First-principles data

We ran r2SCAN on Sc3Ge in P42/n and found that its states at the Fermi level is 0.93 per eV per atom.

When Sr2ZnAl in Amm2 is calculated with r2SCAN, the states at the Fermi level is 0.73 per eV per atom.

When K3LiHg2F9 in P-3m1 is calculated with r2SCAN, the states at the Fermi level is 0.15 per eV per atom.

When CrRu2 in C2/m is calculated with r2SCAN, the states at the Fermi level is 0.76 per eV per atom.

We ran r2SCAN on FeCuZn in Pbcm and found that its states at the Fermi level is 0.42 per eV per atom.

We ran r2SCAN on La3CuSn2 in Pnma and found that its states at the Fermi level is 0.43 per eV per atom.

We ran r2SCAN on Pt2PdIn in I-4m2 and found that its states at the Fermi level is 0.51 per eV per atom.

When La5Ga2Te2 in Cmce is calculated with r2SCAN+rVV10, the states at the Fermi level is 0.56 per eV per atom.

We ran r2SCAN on Mn5Fe5Si2C2 in Cmcm and found that its states at the Fermi level is 0.46 per eV per atom.

We ran r2SCAN+rVV10 on La5P4S in I4/mmm and found that its states at the Fermi level is 0.21 per eV per atom.

When Ni2As3 in R-3c is calculated with r2SCAN, the states at the Fermi level is 0.46 per eV per atom.

We ran r2SCAN on V4Rh3Pt2 in C2/m and found that its states at the Fermi level is 0.78 per eV per atom.

When ScFeIn5 in P4/mmm is calculated with r2SCAN, the states at the Fermi level is 0.32 per eV per atom.

When Ti6Sn2Si in P-62m is calculated with r2SCAN, the states at the Fermi level is 0.50 per eV per atom.

We ran r2SCAN on Pd12Pt5Ag in C2/m and found that its states at the Fermi level is 1.26 per eV per atom.

When Bi2NiTeO8 in Cmmm is calculated with r2SCAN+U, the states at the Fermi level is 0.20 per eV per atom.

We ran r2SCAN+rVV10 on CsAgMnTe3 in P21/m and found that its states at the Fermi level is 0.39 per eV per atom.

When Sc2Mg3Zr3 in Amm2 is calculated with r2SCAN, the states at the Fermi level is 0.70 per eV per atom.

We ran r2SCAN+rVV10 on NiFeSe4 in C2/m and found that its states at the Fermi level is 0.47 per eV per atom.

When Sr2InSn in P21/m is calculated with r2SCAN, the states at the Fermi level is 0.45 per eV per atom.

We ran r2SCAN on Mg6Sn5Bi in Immm and found that its states at the Fermi level is 0.40 per eV per atom.

We ran r2SCAN on ZrRuZn2 in Pmmn and found that its states at the Fermi level is 0.54 per eV per atom.

When Ca2Au9Zn2Sn in C222 is calculated with r2SCAN, the states at the Fermi level is 0.38 per eV per atom.

We ran r2SCAN on CdMnCrS4 in Imma and found that its states at the Fermi level is 0.26 per eV per atom.